DFT results

formula; symmetry; method; remark; ⟨dNN⟩ (V site, 6-fold coordination) [Å]
NbWVO9; P3m1; DFT-r2SCAN; doubtful; 1.874
wolframite-type InVO4; P2/c; DFT-r2SCAN; -; 1.895
SnHfV2S8; No. 10; rVV10; -; 2.427
LuVS4; No. 15; DFT-r2SCAN; -; 2.363